{"compound": "a-InGaZnO4", "system": "O atom (neighbours Ga at 1.85 Å (which has 3 O), Zn at 1.87 Å (4 O), In at 2.05 Å (5 O); 3.52 Å from the defect) at an O vacancy holding one H (charge -1; as H on metal; the missing O was bonded to 1 In, 2 Ga and 1 Zn; nearest metals Zn at 1.9 Å, Ga at 1.9 Å, In at 2.5 Å, Ga at 2.9 Å and Ga at 3.1 Å)", "method": "r²SCAN", "remark": "not checked against measurements; a learned potential made the glass; it may ionize in a larger cell; metals trap two of the electrons, and in HSE06 such forms are almost never as stable as charge +1; includes a lasting rearrangement of the glass; without the cell's charged background, about 0.2 eV higher per unit of positive charge; with the core hole its sign may differ", "initial-state O 1s core-level binding energy shift relative to the O average in the defect-free film [eV]": -0.60, "defect-induced initial-state shift in the O 1s binding energy of the same atom [eV]": -0.43}
{"compound": "bare rutile SnO2(110)", "system": "ligand transfer O* + Htfac → O-H* + tfac* (tfac = trifluoroacetylacetonate), which hands tfac to a top Sn atom (originally bonded to 5 O), 1.29 nm² cell", "method": "r2SCAN+rVV10", "remark": "not checked against measurements; a higher saddle may lie on the way; no saddle was found; sensitive to the slab's thickness; the barrier from the intact adsorbed state is unknown", "E_TS − E_IS [eV]": 0.00}
{"compound": "non-crystalline In-Ga oxide of metal composition In:Ga = 1:1", "system": "Ga atom (bonded to 4 O; 3.58 Å from the defect) at interstitial H (charge +1; as a hydroxyl; nearest metals Ga at 2.5 Å, In at 2.6 Å, Ga at 2.6 Å, Ga at 2.7 Å and In at 2.8 Å)", "method": "HSE06 on r2SCAN geometries", "remark": "such values missed their lab check; a learned potential made the glass; includes a lasting rearrangement of the glass", "⁷¹Ga QCC (C_Q) [MHz]": 14.1}
{"compound": "rutile O2Ti", "system": "Ta substituting for Ti (Ta_Ti), M_tot = 0 μ_B at q = +1, M_tot = 1 μ_B at q = 0", "method": "DD-r2SCAN", "remark": "depends on the cell's size; such values missed their lab check", "E_abs for electron photoemission to the conduction band from q = 0 (vertical) [eV]": 1.11}